Calculated properties

With PBEsol ΔSCF on r2SCAN+rVV10 geometries, we obtain for a surface Cu atom (bonded to 9 Cu, and to Si of the adsorbate; level with the adsorbate-free surface's top heavy atom; one of 2 alike) beside the adsorbed product of the step SiH3* → SiH2* + H* (earlier: SiH4 dissociates at its bond to H) on bare Cu(111) (coverage 1.14 per nm²) (remark: its lab check passed, but had no case like this; the product may have lower forms) a core-level Cu 2p3/2 binding energy (from the Fermi level, calibrated to one measured line) of 933.03 eV and a core-level Cu 2p3/2 binding-energy shift (relative to the substrate's own line) of 0.22 eV.
Calculations on a surface Cu atom (bonded to 2 O; 0.7 Å below the adsorbate-free surface's top heavy atom) beside reacted GaMe3 (split into C2H6Ga (on O) and CH3O (with O from the slab, with no bond to the surface)) on clean Cu2O(111) (adsorbed at an areal density of 0.81/nm²) with r2SCAN ΔSCF on r2SCAN+rVV10 geometries (remark: its lab check passed, but had no case like this; another termination may be more stable; the surface is metastable, as it has a lower form; includes a rearrangement of the slab; its calibration, in a metal, may not carry over; other products may be lower; less sure for a transition metal in a compound) yield a core-level Cu 2p3/2 binding energy (from the vacuum level of the adsorbate-free surface, calibrated to one measured line) of 937.62 eV.